Computed values

At the DD-r²SCANH level, Zr$_{2}$SnS$_{5}$Se (P3m1) shows a calculated E$_{g}$^dir of 2.010 eV.
At the HSE06 level, Zr$_{2}$Sn (I4/mcm) shows a density of states within about 0.2 eV of the Fermi energy of 0.374 states/eV per atom, a modulus of rigidity (Hill average) of 73.47 GPa, a Young's modulus (Voigt–Reuss–Hill average) of 181.2 GPa, an elastic modulus C$_{11}$ of 189.4 GPa, an elastic modulus C$_{12}$ of 72.57 GPa and an elastic modulus C$_{13}$ of 67.38 GPa.
At the HSE06 level, HfZr2Pd (P4/mmm) shows an average volume per atom of 21 Å^3/atom.
According to PBEsol, YAgSeS (P3m1) (remark: without LO-TO splitting) has a highest Γ-point phonon frequency of 324 cm-1.
At the BEEF-vdW level, Ta$_{2}$AgCl$_{12}$ (P$\bar{1}$) shows an E$_{f}$ of -1.3 eV/atom.
At the PBEsol level, Mg2Rh3In (Cmmm) shows a Debye temperature Θ$_{D}$ from the average sound velocity of 394.7 K.
At the HISS level, CuSnBi (P6$_{3}$mc) shows a calculated E$_{g}$ of 0.0 eV.
According to HSE06, SrGaP (P4/nmm) (in the unit cell of SrSnP) has a calculated E$_{g}$ of 0.0 eV.